Calculated properties

Task: estimate the PBEsol ΔSCF on r²SCAN+rVV10 geometries result for an O atom (in CO; bonded to C) of reacted COS (split into CO (on Ni) and S (on Al and Ni)) on bare (110) face of NiAl (adsorbed at a surface density of 1.08 × 10¹⁴ per cm²) (remark: not checked against measurements; other products may be lower).
Answer: core-level O 1s binding-energy shift (relative to O bonded to C in gaseous COS, after adding the adsorbate-free surface's work function) -3.17 eV

Q: What does LAK ΔSCF on r²SCAN geometries give for an O atom (neighbours Ga at 1.86 Å (which has 4 O), In at 2.05 Å (5 O), In at 2.28 Å (6 O), In at 2.57 Å (6 O); 2.08 Å from the defect) at an O vacancy (charge +2; the missing O was bonded to 2 In and 1 Ga; nearest metals In at 2.0 Å, In at 2.2 Å, Ga at 2.3 Å, In at 3.6 Å and Zn at 3.8 Å) in amorphous InGaZnO_x (In/Ga/Zn molar ratio 10/1/1) (remark: not checked against measurements; a learned potential made the glass; includes a lasting rearrangement of the glass; without the cell's charged background, about 0.2 eV higher per unit of positive charge)?
A: The core-level O 1s binding-energy shift (relative to its element's mean in the defect-free film) is 0.60 eV.

Q: What does PBEsol ΔSCF on r²SCAN+rVV10 geometries give for an O atom (bonded to H and C, and to Rh of the surface) of intact adsorbed iPrOH on uncovered (111) face of rhodium (adsorbed at a surface density of 1.01 × 10¹⁴ per cm²) (remark: not checked against measurements)?
A: The core-level O 1s binding-energy shift (relative to O bonded to H and C in gaseous iPrOH, after adding the adsorbate-free surface's work function) is -0.69 eV.

Task: estimate the PBEsol ΔSCF on r²SCAN geometries result for N on O's site next to interstitial H in InGaZnO4 in P2/m (Ga and Zn ordered in rows, charge 0, on the O site with 2 Ga at 1.90 Å and 2 Zn at 1.99 to 2.34 Å, atom: O with 1 Ga at 1.99 Å and 3 In at 2.19 to 2.28 Å, 2.2 Å from the defect) (remark: such values missed their lab check).
Answer: core-level O 1s binding-energy shift (relative to the same site in the perfect crystal) -0.19 eV and core-level O 1s binding-energy shift (relative to the mean over O's sites in the perfect crystal) -0.31 eV

Q: What does r²SCAN ΔSCF give for an O atom (neighbours Ga at 1.81 Å (which has 4 O), In at 2.10 Å (6 O), In at 2.11 Å (6 O); 3.83 Å from the defect) at an O vacancy (charge +2; the missing O was bonded to 1 In and 2 Ga; nearest metals Ga at 1.8 Å, Ga at 2.2 Å, In at 2.7 Å, Ga at 3.5 Å and Ga at 3.5 Å) in a-InGaO (In:Ga = 1:2) (remark: not checked against measurements; a learned potential made the glass; includes a lasting rearrangement of the glass; without the cell's charged background, about 0.2 eV higher per unit of positive charge)?
A: The core-level O 1s binding-energy shift (relative to its element's mean in the defect-free film) is -0.50 eV.

Q: What does r²SCAN ΔSCF give for As on Ge's site next to interstitial H in rutile GeO2 in P42/mnm (charge 0, atom: O with 2 Ge at 1.82 to 1.84 Å and 1 As at 2.10 Å, 2.1 Å from the defect) (remark: such values missed their lab check)?
A: The core-level O 1s binding-energy shift (relative to the perfect crystal) is -0.80 eV, the initial-state part of the O 1s shift (relative to the perfect crystal) is -0.55 eV and the final-state (screening) part of the O 1s shift (relative to the perfect crystal) is -0.25 eV.

Task: estimate the r²SCAN ΔSCF on r²SCAN+rVV10 geometries result for an O atom (in C2F3O2; bonded to C, and to Si of the surface) of the adsorbed product of the step OH* + CF3COOH → O2CCF3* + H2O on α-cristobalite SiO2 (101) with silanol number α_OH = 4.9 nm⁻² (single silanols) (adsorbed at a surface density of 0.61 × 10¹⁴ per cm²) (remark: not checked against measurements; the product may have lower forms).
Answer: core-level O 1s binding-energy shift (relative to O bonded to C in gaseous CF3COOH) 0.10 eV, initial-state part of the O 1s shift (relative to O bonded to C in gaseous CF3COOH) 1.17 eV and final-state (screening) part of the O 1s shift (relative to O bonded to C in gaseous CF3COOH) -1.07 eV

Task: estimate the HSE06 ΔSCF result for an O atom (bonded to 1 H at 0.98 Å, 1 Ga at 1.91 Å and 1 Zn at 1.92 Å; bonded to the added H; 1.7 Å into the amorphous InGaZnO4 from the interface) at an O vacancy with added 2 H (charge +4; 1.8 Å into the amorphous InGaZnO4 from the interface) in a stack of amorphous Al2O3 on amorphous InGaZnO4 (remark: atoms' shifts narrowly missed their lab check; one small model of the interface; includes a wider rearrangement of the stack; atoms move off their sites; the passivant doesn't stay bonded at the defect; the defect has rebonded away from its first site).
Answer: core-level O 1s binding-energy shift (relative to the mean line inside the amorphous InGaZnO4 without the defect) 2.78 eV

Q: What does HSE06 ΔSCF on r²SCAN geometries give for an O atom (neighbours Zn at 2.03 Å (which has 4 O), Zn at 2.06 Å (4 O), Zn at 2.11 Å (5 O), In at 2.38 Å (6 O)) in a-InZnO (In:Zn = 1:2) (quenched structure 1, no defects) (remark: not checked against measurements; a learned potential made the glass)?
A: The core-level O 1s binding-energy shift (relative to its element's mean in the defect-free film) is 0.08 eV.

Task: estimate the HSE06 ΔSCF on r²SCAN+rVV10 geometries result for an O atom (in C5H7O2; bonded to C, and to In of the surface; one of 2 alike) of reacted acetylacetone (enol) (split into C5H7O2 (on In) and H (on O)) on bare (111) surface of cubic bixbyite In2O3 (adsorbed at a surface density of 0.56 × 10¹⁴ per cm²) (remark: not checked against measurements; other products may be lower).
Answer: core-level O 1s binding-energy shift (relative to O bonded to C in gaseous Hacac) -0.50 eV

Q: What does PBEsol ΔSCF on r²SCAN+rVV10 geometries give for an O atom (bonded to C and Si; one of 3 alike) of intact adsorbed Si(OEt)4 on bare (0001) surface of α-Al2O3 (adsorbed at a surface density of 0.73 × 10¹⁴ per cm²) (remark: not checked against measurements)?
A: The core-level O 1s binding-energy shift (relative to O bonded to C and Si in gaseous Si(OEt)4) is 0.42 eV.

Task: estimate the HSE06 ΔSCF result for an O atom (bonded to 3 Hf at 2.07 to 2.31 Å and 1 Ti at 2.67 Å; bonded to the added Ti; 1.6 Å into the amorphous HfO2 from the interface) at Ti on Hf's site (charge -4; spin moment 2 μB; at the interface) in a stack of a-HfO2-coated a-SiO2 (remark: atoms' shifts narrowly missed their lab check; one small model of the interface; the mean of any spin-split line; includes a wider rearrangement of the stack; atoms move off their sites).
Answer: core-level O 1s binding-energy shift (relative to the mean line inside the amorphous HfO2 without the defect) -1.38 eV

Q: What does HSE06 ΔSCF give for an O atom (bonded to 3 Hf at 2.03 to 2.24 Å; 1.8 Å from the defect's centre; 2.5 Å into the amorphous HfO2 from the interface) at an O vacancy (charge +1; spin moment 1 μB; 4.1 Å into the amorphous HfO2 from the interface) in a stack of amorphous HfO2 on amorphous Al2O3 (remark: atoms' shifts narrowly missed their lab check; one small model of the interface; the mean of any spin-split line; includes a wider rearrangement of the stack)?
A: The core-level O 1s binding-energy shift (relative to the mean line inside the amorphous HfO2 without the defect) is 0.65 eV.

Q: What does LAK ΔSCF on r²SCAN geometries give for an O atom (neighbours In at 2.05 Å (which has 5 O), In at 2.08 Å (5 O), In at 2.15 Å (6 O)) in amorphous In-Ga-Zn oxide (In:Ga:Zn = 2:1:2) (defect-free, quenched sample 3) (remark: not checked against measurements; a learned potential made the glass)?
A: The core-level O 1s binding-energy shift (relative to its element's mean in the defect-free film) is -0.31 eV.

Q: What does r²SCAN ΔSCF give for Sb on Zr's site in monoclinic ZrO2 in P21/c (charge +1, atom: O with 1 Sb at 2.03 Å and 3 Zr at 2.26 to 2.45 Å, 2.0 Å from the defect) (remark: such values missed their lab check)?
A: The core-level O 1s binding-energy shift (relative to the same site in the perfect crystal) is 0.63 eV, the core-level O 1s binding-energy shift (relative to the mean over O's sites in the perfect crystal) is 0.85 eV, the initial-state part of the O 1s shift (relative to the same site in the perfect crystal) is 0.77 eV and the final-state (screening) part of the O 1s shift (relative to the same site in the perfect crystal) is -0.14 eV.

Task: estimate the r²SCAN ΔSCF result for an O atom (bonded to 1 Ti at 1.89 Å and 2 Hf at 2.06 to 2.26 Å; 1.9 Å into the amorphous HfO2 from the electrode's outer plane) in a stack of TiN(001)–amorphous HfO2–TiN(001) junction with O added at an areal density of 5.2 nm⁻² (remark: atoms' shifts narrowly missed their lab check; one small model of the interface; the stack has a lower, rebuilt form; the shift's zero is unsure by a few tenths of an eV).
Answer: core-level O 1s binding-energy shift (relative to the mean line 3 to 5.5 Å from the metal in the amorphous HfO2) 0.05 eV

Q: What does r²SCAN ΔSCF give for tetragonal SrTiO3 in I4/mcm (atom: O with 2 Ti at 1.96 Å and 4 Sr at 2.76 Å) (remark: such values missed their lab check)?
A: The core-level O 1s binding-energy shift (relative to the mean over O's sites in the perfect crystal) is 0.01 eV.

Q: What does r²SCAN ΔSCF give for the O atom (of those within 4 Å) whose 1s level changes most at an O vacancy (charge +2) in amorphous InGaZnO_x (In/Ga/Zn molar ratio 2/1/3) (remark: not checked against measurements; a learned potential made the glass; without the cell's charged background, about 0.2 eV higher per unit of positive charge; some sites include a lasting rearrangement of the glass)?
A: The core-level O 1s binding-energy shift (relative to its element's mean in the defect-free film, mean over 8 sites) is 0.32 eV, the core-level O 1s binding-energy shift (relative to its element's mean in the defect-free film, lowest of 8 sites) is -0.26 eV and the core-level O 1s binding-energy shift (relative to its element's mean in the defect-free film, highest of 8 sites) is 1.17 eV.

Task: estimate the r²SCAN ΔSCF result for an O atom (neighbours Ga at 1.83 Å (which has 4 O), Ga at 1.87 Å (4 O), In at 2.32 Å (6 O)) in amorphous InGaZnO_x (In/Ga/Zn molar ratio 2/2/1) (quenched structure 1, no defects) (remark: not checked against measurements; a learned potential made the glass).
Answer: core-level O 1s binding-energy shift (relative to its element's mean in the defect-free film) 0.01 eV

Q: What does r²SCAN ΔSCF give for an added O atom (bonded to 1 Ti at 2.02 Å and 2 Hf at 2.08 to 2.09 Å; 2.0 Å into the amorphous HfO2 from the electrode's outer plane) at interstitial O (2.0 Å into the amorphous HfO2 from the electrode's outer plane) in a stack of amorphous HfO2 and amorphous SiO2 between TiN(001) electrodes with 1.7 more O per nm² (remark: atoms' shifts narrowly missed their lab check; one small model of the interface; includes a wider rearrangement of the stack; atoms move off their sites; the shift's zero is unsure by a few tenths of an eV)?
A: The core-level O 1s binding-energy shift (relative to the mean line 3 to 5.5 Å from the metal in the amorphous HfO2 without the defect) is -0.77 eV.

Q: What does PBEsol ΔSCF on r²SCAN+rVV10 geometries give for an O atom (bonded to Mo, and to Ru of the surface) of intact adsorbed MoOCl4 on (0001) face of ruthenium with 25% of its hcp hollows filled by oxygen in a 2×2 superstructure (adsorbed at a surface density of 0.99 × 10¹⁴ per cm²) (remark: not checked against measurements; at best metastable, as a reacted form is lower)?
A: The core-level O 1s binding-energy shift (relative to O bonded to Mo in gaseous MoOCl4, after adding the adsorbate-free surface's work function) is -3.27 eV.

Q: What does r²SCAN ΔSCF give for the complex formed by Al at the Hf position and Sn at the Hf position (Al(Hf)–Sn(Hf)) in monoclinic HfO2 (charge -1, atom: O with 1 Al at 1.92 Å, 1 Sn at 2.07 Å and 1 Hf at 2.14 Å, 1.9 Å from the defect) (remark: such values missed their lab check)?
A: The core-level O 1s binding-energy shift (relative to the same site in the perfect crystal) is -0.31 eV, the core-level O 1s binding-energy shift (relative to the mean over O's sites in the perfect crystal) is -0.55 eV, the initial-state part of the O 1s shift (relative to the same site in the perfect crystal) is -0.32 eV and the final-state (screening) part of the O 1s shift (relative to the same site in the perfect crystal) is 0.01 eV.

Q: What does PBEsol ΔSCF on HSE06 geometries give for an O atom (bonded to 1 Al at 1.71 Å and 1 In at 2.01 Å with an angle of 140°; 0.1 Å into the InAs from the interface) in a stack of Al2O3/InAs(001) stack (In-terminated substrate) (remark: atoms' shifts narrowly missed their lab check; one small model of the interface; includes this model's interface dipole)?
A: The core-level O 1s binding-energy shift (relative to the mean line inside the amorphous Al2O3) is -2.06 eV, the initial-state part of the O 1s shift (relative to the mean line inside the amorphous Al2O3) is -0.81 eV and the final-state (screening) part of the O 1s shift (relative to the mean line inside the amorphous Al2O3) is -1.25 eV.

Q: What does r²SCAN ΔSCF give for an O atom (neighbours Ga at 1.91 Å (which has 4 O), Ga at 1.98 Å (5 O), In at 2.27 Å (6 O), In at 2.40 Å (3 O); 2.51 Å from the defect) at an O vacancy holding one H (charge -1; as H on metal; the missing O was bonded to 2 In and 1 Ga; nearest metals In at 1.4 Å, In at 1.9 Å, Ga at 2.2 Å, In at 3.4 Å and In at 3.4 Å) in a-InGaO (In:Ga = 2:1) (remark: not checked against measurements; a learned potential made the glass; metals trap two of the electrons, and in HSE06 such forms are almost never as stable as charge +1; without the cell's charged background, about 0.2 eV higher per unit of positive charge)?
A: The core-level O 1s binding-energy shift (relative to its element's mean in the defect-free film) is 0.30 eV.

Q: What does r²SCAN ΔSCF give for an O atom (of a hydroxyl; neighbours In at 2.20 Å (which has 4 O), In at 2.24 Å (6 O), In at 2.27 Å (5 O); H at 1.007 Å; 1.01 Å from the defect) at interstitial H (charge -1; as a hydroxyl; nearest metals Zn at 2.3 Å, In at 2.5 Å, In at 2.6 Å, In at 2.8 Å and In at 2.8 Å) in a-InZnO (In:Zn = 1:1) (remark: a learned potential made the glass; metals trap two of the electrons, and in HSE06 such forms are almost never as stable as charge +1; includes a lasting rearrangement of the glass; without the cell's charged background, about 0.2 eV higher per unit of positive charge)?
A: The core-level O 1s binding-energy shift (relative to its element's mean in the defect-free film) is 1.09 eV.

Q: What does LAK ΔSCF on r²SCAN geometries give for an O atom (neighbours Ga at 1.90 Å (which has 5 O), In at 2.05 Å (4 O), In at 2.20 Å (5 O), In at 2.38 Å (7 O); 2.59 Å from the defect) at an O vacancy holding one H (charge +1; as H on metal; the missing O was bonded to 3 In and 1 Zn; nearest metals Zn at 1.9 Å, In at 2.2 Å, In at 2.4 Å, In at 2.6 Å and In at 3.5 Å) in amorphous InGaZnO_x (In/Ga/Zn molar ratio 2/1/1) (remark: not checked against measurements; a learned potential made the glass; without the cell's charged background, about 0.2 eV higher per unit of positive charge)?
A: The core-level O 1s binding-energy shift (relative to its element's mean in the defect-free film) is 0.16 eV.

Task: estimate the RPBE ΔSCF on r²SCAN+rVV10 geometries result for an O atom (bonded to C, and to Ir of the surface) of intact adsorbed acetic acid on Ir(111)-(2×2)-O (θ = 1/4, fcc sites) (adsorbed at a surface density of 0.98 × 10¹⁴ per cm²) (remark: not checked against measurements; at best metastable, as a reacted form is lower).
Answer: core-level O 1s binding-energy shift (relative to O bonded to C in gaseous AcOH, after adding the adsorbate-free surface's work function) -0.67 eV

Task: estimate the PBEsol ΔSCF on r²SCAN geometries result for Al on Hf's site next to a vacancy of O in HfZrO4 in Pc (polar orthorhombic phase, Hf and Zr in alternate (001) planes, charge -1, on the O site with 2 Hf at 2.13 to 2.25 Å and 2 Zr at 2.13 to 2.26 Å, atom: O with 1 Al at 1.93 Å, 2 Zr at 2.06 to 2.26 Å and 1 Hf at 2.57 Å, 1.9 Å from the defect) (remark: such values missed their lab check).
Answer: core-level O 1s binding-energy shift (relative to the same site in the perfect crystal) -0.51 eV and core-level O 1s binding-energy shift (relative to the mean over O's sites in the perfect crystal) -0.28 eV

Q: What does HSE06 ΔSCF give for an O atom (bonded to 1 Al at 1.85 Å and 3 Zr at 2.07 to 2.52 Å; 0.6 Å into the amorphous ZrO2 from the interface) in a stack of a-ZrO2-coated a-Al2O3 (remark: atoms' shifts narrowly missed their lab check; one small model of the interface)?
A: The core-level O 1s binding-energy shift (relative to the mean line inside the amorphous ZrO2) is 0.59 eV.

Task: estimate the PBEsol ΔSCF on r²SCAN geometries result for an added O atom (bonded to 1 Ta at 1.99 Å and 2 Hf at 2.03 to 2.17 Å; 2.2 Å into the amorphous HfO2 from the electrode's outer plane) at interstitial O (2.2 Å into the amorphous HfO2 from the electrode's outer plane) in a stack of amorphous HfO2 between TaN(001) electrodes with 4.8 more O per nm² (remark: atoms' shifts narrowly missed their lab check; one small model of the interface; the stack has a lower, rebuilt form; the shift's zero is unsure by a few tenths of an eV).
Answer: core-level O 1s binding-energy shift (relative to the mean line 3 to 5.5 Å from the metal in the amorphous HfO2 without the defect) -0.60 eV, initial-state part of the O 1s shift (relative to the mean line 3 to 5.5 Å from the metal in the amorphous HfO2 without the defect) -0.37 eV and final-state (screening) part of the O 1s shift (relative to the mean line 3 to 5.5 Å from the metal in the amorphous HfO2 without the defect) -0.23 eV

Q: What does r²SCAN ΔSCF give for an O atom (neighbours Ga at 1.89 Å (which has 4 O), Zn at 1.97 Å (4 O), Zn at 2.06 Å (4 O), In at 2.15 Å (5 O)) in amorphous InGaZnO_x (In/Ga/Zn molar ratio 1/2/1) (quenched structure 2, no defects) (remark: not checked against measurements; a learned potential made the glass)?
A: The core-level O 1s binding-energy shift (relative to its element's mean in the defect-free film) is 0.63 eV.

Q: What does PBEsol ΔSCF on r²SCAN geometries give for a vacancy of Mg next to interstitial H in MgO in Fm-3m (charge -1, atom: O with 5 Mg at 1.99 to 2.05 Å, 2.2 Å from the defect) (remark: such values missed their lab check)?
A: The core-level O 1s binding-energy shift (relative to the perfect crystal) is -1.10 eV.